Simulation summary

[rev-vdW-DF2//r²SCAN+rVV10] model native oxide of Mo: a-MoO3, 4.1 OH nm⁻², reaction OH* + Hacac → acac* + H2O (Hacac = acetylacetone (enol)), surface cell area 1.46 nm² (remark: r2SCAN+rVV10 missed its lab check on barriers; a structure isn't fully relaxed; one patch of a glass that a learned potential made): activation barrier (from the adsorbed state) = 0.44 eV
[r²SCAN+rVV10] OH-terminated amorphous SiO2 (4.1 OH/nm²), reaction O-H* + SiMe3(NMe2) → O-SiMe2(NMe2)* + CH4 (first ligand exchange), 1.45 nm² supercell (remark: this method missed its lab check on barriers; a higher saddle may lie on the way; a lower path may exist; one patch of a glass that a learned potential made): activation barrier (from the adsorbed state) = 1.85 eV, transition-state energy (relative to the separated reactants) = 0.76 eV, reverse barrier (from the adsorbed products) = 2.80 eV, overall barrier (largest rise from any state to a later one, desorption included) = 1.85 eV
[RPBE//r²SCAN+rVV10] Mo (110), bare, reaction SiMe3(NHSiMe3) → hmds* + H* (by N-H scission; SiMe3(NHSiMe3) = hexamethyldisilazane), surface cell area 1.12 nm² (remark: r2SCAN+rVV10 missed its lab check on barriers): activation barrier (from the adsorbed state) = 0.87 eV, transition-state energy (relative to the separated reactants) = 1.81 eV
[ωB97M-V//r²SCAN+rVV10] hydroxylated (-111) surface of monoclinic ZrO2, with 4.5 bridging OH groups per nm², reaction Hacac → acac* + H* (by O-H scission; Hacac = acetylacetone (enol)), surface cell area 1.33 nm² (remark: r2SCAN+rVV10 missed its lab check on barriers; a lower path may exist): activation barrier (from the adsorbed state) = 0.14 eV, transition-state energy (relative to the separated reactants) = -1.20 eV
[rev-vdW-DF2//r²SCAN+rVV10] TiN(111) surface with 1 ML of NH at the lattice positions of the next N layer, reaction N-H* + RuO4 → N* and (RuO4·H)*, surface cell area 0.93 nm² (remark: r2SCAN+rVV10 missed its lab check on barriers; a structure isn't fully relaxed; includes a rearrangement of the surface): activation barrier (from the adsorbed state) = 0.53 eV
[ωB97M-V//r²SCAN+rVV10] AlOF (amorphous), ligand transfer F* + HCl → Cl* + HF, which hands Cl to a top Al atom (originally bonded to 4 F and 2 O), 1.39 nm² supercell (remark: r2SCAN+rVV10 missed its lab check on barriers; a higher saddle may lie on the way; one site of one small amorphous model; the barrier may be largely the molecule's release from another site; the saddle may be that of another motion; the starting site has a lower form): activation barrier (from the adsorbed state) = 0.79 eV, transition-state energy (relative to the separated reactants) = 0.20 eV, reverse barrier (from an intermediate) = 0.59 eV, overall barrier (largest rise from any state to a later one, desorption included) = 0.87 eV
[r²SCAN+rVV10] 2×1-reconstructed clean Si(001), reaction Si2H6(g) → Si2H5* + H* (dissociative adsorption; Si2H5 goes to the Sb atom and H to the Si atom) at the two atoms of one dimer (bare Si and bare Sb), 2.36 nm² supercell (remark: this method missed its lab check on barriers; the saddle covers only part of the step): activation barrier (from the adsorbed state) = 0.34 eV, transition-state energy (relative to the separated reactants) = -0.29 eV
[rev-vdW-DF2//r²SCAN+rVV10] β-ZrF4(100) bearing one additional ZrF4 unit, ligand transfer F* + Hacac → acac* + HF, which hands acac to the added Zr atom (originally bonded to 6 F), 1.54 nm² supercell (remark: r2SCAN+rVV10 missed its lab check on barriers; a higher saddle may lie on the way; a lower path may exist; a surface atom is also pulled from its site; the barrier may be largely the molecule's release from another site; the saddle may be that of another motion): activation barrier (from the adsorbed state) = 0.44 eV, transition-state energy (relative to the separated reactants) = -0.85 eV, reverse barrier (from the adsorbed products) = 0.34 eV, overall barrier (largest rise from any state to a later one, desorption included) = 0.70 eV